Task: estimate the PBEsol result for a neutral Ir-on-Cu antisite (site 1 of 2) in IrRhCu6 (P-6m2) (24-atom cell).
Answer: density of states within about 0.4 eV of the Fermi level 0.875 states/eV per atom